DFT results

free-standing (110) slab of cubic (Fm-3m) HfO2 with 5 cation layers, no adsorbates, symmetry imposed / HSE06 on r2SCAN+rVV10 geometries (remark: this method missed its lab check; keeps its phase only while its symmetry is held; the k-mesh can miss a band edge) / ionization energy from the bulk VBM averaged over both surfaces 6.23 eV
InGaZnO4 in a low-density amorphous state at 4.75 g/cm³, O atom (bonded to 3 In and 1 Zn; 3.38 Å from the defect) at an O vacancy holding one H (charge +1; as H on metal; the missing O was bonded to 1 In, 1 Ga and 1 Zn; nearest metals Zn at 1.8 Å, Ga at 2.2 Å, In at 2.2 Å, Ga at 3.2 Å and Zn at 3.7 Å) / HSE06 on r2SCAN geometries (remark: such values missed their lab check; a learned potential made the glass) / electric quadrupole coupling constant C_Q of the O-17 nucleus 2.50 MHz
single Rh atom on free-standing monolayer 1H-MoSe2 with one Se of the top layer substituted by O / r2SCAN+rVV10 (remark: this method missed its lab check) / E_ads at the most favorable site, referenced to the isolated atom, positive for binding 2.73 eV / transition-state energy for penetration relative to the free atom -0.86 eV / energy at the most stable site relative to bulk Rh 3.05 eV / formation energy of the pass-through transition state, referenced to bulk Rh 4.93 eV / energy at the global minimum site vs. adatom on the pristine sheet -0.04 eV / transition-state energy for passing through the sheet, relative to an adatom on the pristine sheet 1.84 eV
thermally driven ALD of rhodium on Rh(111) in [RhCp(η4-butadiene)]–O2–H2 ABC cycles, doses: 10 Pa for 2 s then 100 Pa for 10 s then 100 Pa for 10 s, with 5 s purges / a mean-field microkinetic model on RPBE//rev-vdW-DF2 (worse than guessing on published processes) (remark: this model missed its lab check; the precursor already loosens a ligand as it lands; the model has no sink for the precursor's carbon, so any that stays limits growth; no sign that the precursor is stable; the window has gaps; near this end, the outcome rests on a by-product's vapour pressure, which is very unsure; near this end, etching may be this functional's error) / highest temperature of the ALD window, scanned from 50 to 400 °C 375 °C
SiH4 adsorbed on bare β-Ga2O3(010), coverage 0.73 per nm², intact / HSE06-D3//r2SCAN+rVV10 (remark: not checked against measurements; partly dissociated, with a bond stretched by over 18%; the surface is metastable, as it has a lower form; at best metastable, as a reacted form is lower in r2SCAN+rVV10) / adsorption energy (negative if bound) -1.60 eV
the gas-phase dissociative electron attachment e⁻ + CoMe2 → CoMe⁻ + CH3 / CCSD(T)//ωB97X-D3(BJ) (remark: not checked against measurements; a ground state's spin is unsure) / E_th (thermochemical, 0 K) 1.58 eV
TiO2 in the rutile structure, (001) film with in-plane lattice parameters fixed to those of MoO2, I-4 symmetry, ideal rutile axes ordered a ≤ b / PBEsol on r2SCAN+rVV10 geometries (remark: not checked against measurements) / mean Born effective charge Z*_aa of Ti 4.95 e / avg. Ti Born effective charge (BEC, bb component) 4.95 e / mean Born effective charge Z*_cc of Ti 7.26 e / mean Born effective charge Z*_aa of O -2.47 e / avg. O Born effective charge (BEC, bb component) -2.47 e / mean Born effective charge Z*_cc of O -3.63 e
gaseous GaBr3(py), name: tribromo(pyridine)gallium / binary-encounter-Bethe (BEB) theory on Hartree-Fock orbitals with an ωB97M-V threshold (remark: not checked against measurements) / 70 eV total electron ionisation (EI) cross-section 25.4 Å² / 100 eV total electron ionisation (EI) cross-section 24.4 Å² / 200 eV total electron ionisation (EI) cross-section 19.1 Å² / 500 eV total electron ionisation (EI) cross-section 11.2 Å² / 1000 eV total electron ionisation (EI) cross-section 6.84 Å²
IrAl(110) (CsCl structure type) covered by a thin melt-quenched SiC overlayer, 43 atoms/nm² layer, averaged over 2 samples, 101 Å² surface cell / PBEsol + Boltzmann transport (remark: the same calculation in r2SCAN missed its lab check on pure metals; a learned potential made the layer; a wider cell would probably scatter more) / diffuse scattering fraction 1 - p (0 for specular scattering) 0.399 / ⟨Δρ·d⟩ per surface, average over current directions, thick film 16.28 μΩ cm nm / resistivity size-effect coefficient per surface, Δρ × t, thick-film limit, transport along [001] 11.82 μΩ cm nm / resistivity size-effect coefficient per surface, Δρ × t, thick-film limit, transport along [1-10] 20.60 μΩ cm nm
xenon–hafnium neutral-atom pair in isolation, unrestricted formalism, lowest electronic state obtained / scalar-relativistic Hartree-Fock (remark: unlike r2SCAN's) / net unpaired electron count at an internuclear distance of 0.45 Å 2 / net unpaired electron count at an internuclear distance of 1.3 Å 4 / net unpaired electron count at an internuclear distance of 1.5 Å 4 / net unpaired electron count at an internuclear distance of 1.6 Å 4
amorphous SiO2 with 4.1 OH per nm², band of the torsion of OH bonded to Si (one mode per cell) at the reacting site before the step O-SiHCl2* + H2O → O-SiHCl(OH)* + HCl (earlier: SiHCl3 binds at O-H and loses Cl as HCl), 1.5 nm² cell / PBEsol (remark: such values missed their lab check in r2SCAN+rVV10; one small patch, and a learned potential made the glass; less sure, as it couples to atoms that were held) / vibrational frequency in the harmonic approximation 603 1/cm
bare W(110), reaction [CH3O3S]* + MoCl5 → Cl* + [CH3O3S]MoCl4* at a full inhibitor layer of methanesulfonic acid (bound by MeSO3H → CH3SO3* + ½ H2; 6.1 per nm²), 1.48 nm² cell, gas at 10 Pa / transition-state theory on r2SCAN+rVV10 (remark: not checked against measurements; each molecule is taken to wait as the bound ion; from a constrained structure, not a true saddle; the adsorbed precursor is ionized, so this holds only at about one per cell; the final products' energy is unknown; with estimated vibrations) / base-10 logarithm of the per-site net rate in s⁻¹ at 250 °C, assuming no competing reactions -31.0 / base-10 logarithm of the per-site net rate in s⁻¹ at 400 °C, assuming no competing reactions -21.6 / base-10 logarithm of the per-site net rate in s⁻¹ at 550 °C, assuming no competing reactions -16.9
amorphous indium gallium oxide with an atomic In:Ga ratio of 1:1, Ga atom (neighbours O at 1.83, 1.84, 1.87 and 1.90 Å; H at 1.92 Å; nearest metal Ga at 3.06 Å; 1.92 Å from the defect) at interstitial H (charge 0; as H on metal; nearest metals Ga at 1.9 Å, Ga at 2.5 Å, In at 2.7 Å, Ga at 2.7 Å and In at 2.7 Å) / r2SCAN (remark: a learned potential made the glass; this method's Ga and In couplings were 30 to 70% too small in two measured radicals; the isotropic part lacks core polarization; this form is never the stable one in HSE06) / isotropic hyperfine parameter for ⁶⁹Ga -189 MHz / ⁶⁹Ga principal hyperfine coupling (smallest in magnitude) -173 MHz / principal ⁶⁹Ga hyperfine coupling constant of intermediate magnitude -194 MHz / largest-magnitude principal value of the ⁶⁹Ga hyperfine tensor -200 MHz
carbon–chlorine neutral-atom pair in isolation, lowest electronic state found, relative to the separated-atom limit / scalar-relativistic PBE0 (remark: not checked against measurements) / V(r = 1.4 Å) -3.161 eV
cubic O3Y2 [Ia-3, No. 206], nitrogen–hydrogen complex (N_O–H_i), charge 0, atom: O with 4 Y at 2.23 to 2.37 Å, 2.9 Å from the defect / HSE06 ΔSCF on r2SCAN geometries (remark: such values missed their lab check) / ΔBE(O 1s) vs. defect-free bulk -0.09 eV
gaseous Bi(NH2)3, name: triamidobismuth / B2GP-PLYP-D3(BJ)//ωB97X-D3(BJ) (remark: not checked against measurements; the ion is at best metastable) / first VDE of the corresponding monoanion 0.89 eV
dissociation of adsorbed CH3C(CH3)O into CH3CCH3* and O* on Si-terminated C54 TiSi2(111) / optB88-vdW//rev-vdW-DF2 (remark: not checked against measurements) / ΔE of reaction with adsorbates at infinite separation -0.54 eV
the gas-phase dissociative ionization e⁻ + Ga(allyl) → Ga + allyl⁺ + 2 e⁻ / B2GP-PLYP-D3(BJ)//ωB97X-D3(BJ) (remark: not checked against measurements) / E_th (thermochemical, 0 K) 10.30 eV
w-AlN, iridium incorporated on the aluminum sublattice (Ir_Al) / G0W0 from r2SCAN + r2SCAN relaxation energies (remark: spin-orbit coupling matters here, and is left out; less sure for a partly filled d or f shell; a charge may not be stable; an unsure finite-size correction; the host's gap may be too narrow; not converged with the cell's size; not checked against measurements) / trap level E_t − E_v (3-/4-) 5.96 eV
bimolecular oxidative-addition reaction between CuI(g) and HCl(g) producing CuHClI(g) / transition-state theory with Eckart tunneling on PW6B95-D3(BJ)//ωB97X-D3(BJ) (remark: the same calculation in ωB97M-V missed its lab check on rates; needs a change of spin, so may be far slower; may be far slower at low pressure; a path in another spin may be far faster) / log₁₀ k_∞ at 100 °C (triplet PES, k_∞ in cm³ molec⁻¹ s⁻¹) -43.8 / log₁₀ k_∞ at 200 °C (triplet PES, k_∞ in cm³ molec⁻¹ s⁻¹) -36.9 / log₁₀ k_∞ at 300 °C (triplet PES, k_∞ in cm³ molec⁻¹ s⁻¹) -32.4 / log₁₀ k_∞ at 400 °C (triplet PES, k_∞ in cm³ molec⁻¹ s⁻¹) -29.2
alpha-Ge, rhodium at a substitutional site (Rh_Ge), at the measured lattice, charge -1, atom: Ge with 1 Rh at 2.34 Å and 3 Ge at 2.47 to 2.49 Å, 2.3 Å from the defect / PBEsol ΔSCF on r2SCAN geometries (remark: such values missed their lab check; one k-point can split like atoms by about 0.3 eV; less sure, as charge may have moved towards the hole) / ΔBE(Ge 2p) vs. defect-free bulk -0.40 eV
amorphous In-Ga-Zn-O (In:Ga:Zn = 5:1:6), O atom (neighbours Zn at 1.91 Å (which has 4 O), In at 2.06 Å (5 O), In at 2.20 Å (6 O), Zn at 2.26 Å (5 O)), melt-quench model no. 2, without defects / r2SCAN (remark: not checked against measurements; a learned potential made the glass) / O 1s BE shift (initial state only) vs. mean O BE of the defect-free film -0.26 eV
elementary step Al(CH3)2* + TiF4* → Al(CH3)2F* + TiF3* on the Al-terminated (110) surface of γ-TiAl / rev-vdW-DF2 (remark: this method puts whole depositions too far uphill) / ΔE of reaction with adsorbates at infinite separation 0.28 eV
one Sc atom on free-standing graphene with a 21.8° tilt boundary of pentagons and heptagons, where it lands / r2SCAN+rVV10 (remark: this method missed its lab check) / atom–sheet distance, measured from the sheet's mid-plane 1.63 angstrom